Simulation summary

We ran r²SCAN on Cu3Se2 (space group P-42_1m) (remark: the magnetic order is undecided) and found that its maximum local magnetic moment is 0.12 μ_B, its saturation magnetisation μ_0M_s is 0.07 T, its magnitude of the spin polarisation of the Fermi-level density of states is 25 % and its energetic preference for ferromagnetism over the lowest-lying alternative ordering is 2 meV per magnetic atom.
We ran r²SCAN on Rb2CrF6 (space group I4/mmm) and found that its heat of formation is -3.03 eV/atom.
When ordered ZnSiAs0.5P1.5 (space group C2) is calculated with HSE06, the theoretical lowest direct bandgap is 1.90 eV.
When Cd4SeS3 (space group Pmn21) is calculated with r²SCAN+rVV10, the theoretical lowest direct bandgap is 1.46 eV.